{"compound": "intermetallic ZrNbRu", "space_group": "I4mm", "method": "PET-MAD-S 1.6 (machine-learned potential)", "formation energy [eV/atom]": -0.33}
{"compound": "MgO4SiZn", "space_group": "Cmc2_1", "method": "DFT (r2SCAN)", "formation energy [eV/atom]": -2.45}
{"compound": "hafnium tantalum phosphide (HfTa3P2)", "space_group": "I4mm", "method": "PET-OMAD-S (machine-learned potential)", "formation energy [eV/atom]": -0.73}
{"compound": "intermetallic CaAgSn3", "space_group": "I4mm", "method": "PET-OMat-S (machine-learned potential)", "remark": "without LO-TO splitting", "highest zone-center phonon [cm-1]": 178}
{"compound": "Cu2ZnSnS4 (copper zinc tin sulphide)", "space_group": "I-4", "system": "uniaxially strained by +2% along [001]", "method": "DFT (r2SCAN)", "energy relative to the unstrained cell [meV/atom]": 1.349, "uniaxial stress, positive in tension [GPa]": 1.118}
{"compound": "Cu2O (red copper oxide)", "space_group": "Pn-3m", "system": "uniaxially strained by +2.25% along [111]", "method": "N12", "energy relative to the unstrained cell [meV/atom]": 0.137, "uniaxial stress, positive in tension [GPa]": 0.273}
{"compound": "BaFNaSe", "space_group": "P4/nmm", "method": "r²SCAN+D3(BJ)-ATM", "electron effective mass [m_e]": 0.36}
{"compound": "ordered YFe2Si1.5Ge0.5", "space_group": "Amm2", "method": "PET-OMat-S (machine-learned potential)", "remark": "without LO-TO splitting", "highest zone-center phonon [cm-1]": 415}
{"compound": "potassium magnesium copper sulfide (KMgCuS2)", "space_group": "P2/c", "system": "under +4.5% shear between [001] and [010]", "method": "DFT (r2SCAN)", "energy relative to the unstrained cell [meV/atom]": 2.481, "shear stress [GPa]": 0.749}
{"compound": "thallium indium selenide (TlInSe)", "space_group": "P2_1/m", "method": "DFT (r2SCAN)", "calculated band gap [eV]": 0.00}
{"compound": "intermetallic TiAg3", "space_group": "I4/mmm", "method": "DFT (r2SCAN)", "volume [Å³/atom]": 17.0}
{"compound": "intermetallic Nb6Pt3CuNi2", "space_group": "C2/m", "method": "DFT (PBEsol)", "volume [Å³/atom]": 15.0}